First-principles data

a-HfO2 with a surface OH coverage of 6.7 per nm², HfCl4 adsorbed on a full inhibitor layer of dichlorodimethylsilane (bound by SiMe2Cl2 + H* → SiC2H6Cl* + HCl; 3.3 per nm²), 1.19 nm² supercell | rev-vdW-DF2//r²SCAN+rVV10 (remark: not checked against measurements; one patch of a glass that a learned potential made) | energy change on adsorption of the intact molecule (negative if bound) -0.56 eV
bare TiN(100), tricarbonyl(trimethylenemethane)ruthenium adsorbed on a full inhibitor layer of acetone (bound by acetone → C3H5O* + ½ H2; 3.4 per nm²), 1.78 nm² cell | r²SCAN+rVV10 (remark: not checked against measurements; its electronic state is in doubt) | energy change on adsorption of the intact molecule (negative if bound) -0.59 eV